First-principles data

Crystal, System, Functional, Remark, Result
"hydroxylated α-Al2O3(0001), with 15.3 bridging OH per nm²", "band of the symmetric Mo-F stretch of F bonded to Mo (mixed with the bend of OH bonded to two Al; one mode per cell) at the reacting site after the step O-MoF5* + H2O → O-MoF4(OH)* + HF (earlier: MoF6 binds at O-H and loses F as HF), 1.4 nm² cell", PBEsol, "not checked against measurements; the product may have lower forms; less sure, as it couples to atoms that were held; rough, from few k-points", "absolute IR intensity A per cell (E ∥ surface, both directions summed) 130 km/mol"
"a single Ir adatom on Si(100)-(2×1), with one F on each dimer atom", including any reaction with the surface, r2SCAN+rVV10, "this method missed its lab check; an atom lies within the surface; it reacts with the surface, and a lower structure may well be missing", E_b = E_slab + E_atom − E_slab+atom 6.16 eV